Simulation summary

Formula; Space group; Case; Functional; Remark; Result
LaAu10Ag2; P-1; neutral hydrogen interstitial (H(i)), 26-atom cell; r2SCAN+SOC; -; DOS near EF (about ±0.4 eV) 0.297 states/eV per atom
In2Te; -; (100) film, about 9 Å thick, with Tl for the outermost In; r²SCAN; -; DOS near EF (about ±0.2 eV) 0.376 states/eV per atom
ScHfPt6; P4/mmm; neutral Sc vacancy, 32-atom cell; r²SCAN; -; DOS near EF (about ±0.4 eV) 0.560 states/eV per atom
BaPdAg2Ga4; R-3m; (10-10) surface, 3.8 Å film; PBEsol+DMFT; -; "largest screened d-shell local moment in the paramagnetic phase 0.018 μB; instantaneous d-shell moment (maximum over sites) 0.695 μB; mass enhancement factor 1.002"
Hf4SnC2Se; P-6m2; (11-20) face, 8.4 Å film; r2SCAN+SOC; -; work function Φ 3.70 eV
Sn2Ge3SeTe4; R3m; -; PET-OMAD-S (machine-learned potential); -; bulk modulus B 38 GPa
ordered Cd0.5Zn0.5Te; Pmc21; (110) face, 11.5 Å film; GGA-PBEsol; -; electron affinity (EA) 3.82 eV
Ba2As; I4/mmm; -; GGA-PBEsol; -; DOS near EF (about ±0.4 eV) 0.645 states/eV per atom
Ba2FeBiO6; Fm-3m; -; GGA-PBEsol; not the ground state; bulk modulus B 136 GPa
Y2Pt4InAl; -; (10-10) slab, about 8 Å thick; MS0; -; work function Φ 3.89 eV
V2Sn2S3Se5; Cm; -; rVV10; -; net magnetic moment μ 0.06 Bohr magnetons per atom
Pb4SnSSe4; I4/m; -; GGA-PBEsol; -; "elastic modulus C44 17.91 GPa; Poisson's ratio (Hill) 0.264; polycrystalline longitudinal elastic wave velocity vl 3.510 km/s; polycrystalline transverse sound velocity 1.987 km/s; Debye temperature derived from elastic moduli 218.2 K"